## pyrite IrO2, gallium-for-iridium substitution (Ga_{Ir}), substituted fraction x = 1/8
r2SCAN results
substitution energy: -2.2 eV

## Ga3Mg2O8Sc (Cm, #8), aluminum-for-gallium substitution (Al_{Ga}) (site 3 of 3), substituted fraction x = 1/6
PBE results
substitution energy: -3.0 eV